Sc2Ag3 in I4/mmm, neutral antisite Sc on the Ag sublattice (next to 6 Ag and 8 Sc), 25-atom cell | HSE | mean density of states in a window of roughly ±0.4 eV centred on E_F 0.524 states/eV per atom
ScRu2Ga2 in P4/mbm, (100) surface, 14.1 Å film | r²SCAN+SOC | calculated E_g 0.0 eV
Th4CuAg3As4O4 in I-42m | r²SCAN | crystal density 9.723 g/cm³ | mean nearest-neighbor separation 2.528 Å | lattice parameter along the a axis 5.677 Å | lattice constant c 17.80 Å | average distance between Cu and its 4 nearest neighbours 2.626 Å | average distance between Ag and its 4 nearest neighbours 2.693 Å
Mg3CrN4 in Pmn2_1, O incorporated on the N sublattice (site 2 of 3), 1 in 16 | TASK | cell spin magnetic moment 0.996 Bohr magnetons | highest spin moment of any atom 1.079 Bohr magnetons
monoclinic LaTaO4 in P21/c, C substituting for O (site 4 of 4), 1 in 16 | GGA-PBEsol | cell spin magnetic moment 2 Bohr magnetons | highest spin moment of any atom 1.021 Bohr magnetons
Sc2AuGa3 in P3m1, (11-20) surface, 10.8 Å film | r²SCAN-L | work function Φ 4.2 eV
ordered In0.5Al0.5P0.5Sb0.5 in Cc, (010) surface, 12.7 Å film | HISS+SOC | calculated E_g 1.7 eV
UNI in P4/nmm, 2D slab, 1 layer | LDA+U | E_vac − E_VBM 4.9 eV
ordered Sn0.5Ge0.5In2Se4 in R3m, neutral Se-site vacancy (next to 3 In and 1 Sn), 28-atom cell | r²SCAN | mean density of states in a window of roughly ±0.4 eV centred on E_F 0.071 states/eV per atom
ordered chalcopyrite ZnSnP2, Bi incorporated on the P sublattice, 1 in 16 | PET-MAD-S 1.6 (machine-learned potential) | substitution energy 1.2 eV
Ca3STe2 in P63/mmc, (10-10) surface, 11.0 Å film | HSE (remark: doubtful: the cells may differ in a second way, such as a distortion that only some of them made, so their differences needn't come from the stated change) | calculated smallest valence-to-conduction band gap at the same k-point 1.106 eV
Fe7Pt6 in R-3m, (10-11) surface, 12.2 Å film | BEEF-vdW | work function Φ 5.0 eV